DFT results

r²SCAN gives Sc2TaIr9 [P4/mmm, tetragonal] a DOS at E_F of 0.92 per eV per atom.
r²SCAN gives Hf6NiRh5 [Immm] a DOS at E_F of 0.63 per eV per atom.
r²SCAN gives Rh5Pt6Cu [Immm, orthorhombic] a DOS at E_F of 1.33 per eV per atom.
r²SCAN gives Ir2GaAl [P4/mmm] a DOS at E_F of 0.25 per eV per atom.
r²SCAN gives V3Ni2Rh3 [Immm, orthorhombic] a DOS at E_F of 0.76 per eV per atom.
r2SCAN+rVV10 predicts that La6Sn2NF [Fm-3m, cubic] has a DOS at E_F of 0.91 per eV per atom.
r²SCAN gives Co2VSi [Fm-3m] a DOS at E_F of 0.67 per eV per atom.
r2SCAN+rVV10 gives Ag2MgAsSe4 [I-4, tetragonal] a DOS at E_F of 0.55 per eV per atom.
r2SCAN+rVV10 predicts that SrAgSb2 [P4/nmm, tetragonal] has a DOS at E_F of 0.57 per eV per atom.
r²SCAN predicts that Y2Sc5Zr [Pbam, orthorhombic] has a DOS at E_F of 1.29 per eV per atom.
r²SCAN predicts that Ta3NiB7 [Cmcm, orthorhombic] has a DOS at E_F of 0.30 per eV per atom.
r²SCAN gives Rh4Ga3Sn [I4/mmm, tetragonal] a DOS at E_F of 0.31 per eV per atom.